Computed values

Q: What does DFT-PBEsol give for O6RuSr2Zn [No. 12]?
A: The DOS within ~0.2 eV of EF is 0.434 states/eV per atom, the spin polarisation of the electronic states near the Fermi level is 93.03 % and the highest spin magnetic moment among all atomic sites is 1.241 μB.

Task: estimate the r2SCANh result for AsCsNa2O4 [No. 121].
Answer: calculated band gap Eg 4.94 eV

Task: estimate the MACE-MPA-0 (machine-learned potential) result for Ta4VTi5 [P4/mmm] (remark: without LO-TO splitting).
Answer: highest phonon wavenumber at q = 0 (without LO–TO splitting) 228 cm-1

Q: What does hybrid DFT (HSE06) give for NiPd6 [No. 12]?
A: The formation energy is -0.16 eV atom⁻¹.